a mean-field microkinetic model on RPBE//rev-vdW-DF2 (worse than guessing on published processes) gives W-on-W(110) thermal ALD with H2O dosed after W((CH3)3CN)2(N(CH3)2)2 (doses: 10 Pa for 2 s then 100 Pa for 10 s, with 5 s purges) (remark: this model missed its lab check; the model has no sink for the precursor's carbon, so any that stays limits growth; saturation is unsure, as dense layers rebuild the surface; no growth of W; that may be false, as this functional puts deposition too far uphill) a net W GPC at 100 °C of 0.00 atoms/nm², a net W GPC at 200 °C of 0.00 atoms/nm², a net W GPC at 300 °C of 0.00 atoms/nm² and a net W GPC at 400 °C of 0.00 atoms/nm².